Calculated properties

- Ru(0001), with a quarter layer of O in hcp hollows (2×2), surface Ru atom (bonded to 9 Ru, and to N of the adsorbate; 0.9 Å below the adsorbate-free surface's top heavy atom) beside intact adsorbed NO, coverage 0.99 per nm²: PBEsol ΔSCF on r²SCAN+rVV10 geometries Ru 3d5/2 binding energy (referenced to the Fermi level, calibrated to one measured line) 280.33 eV, Ru 3d5/2 CLS relative to the substrate component 0.34 eV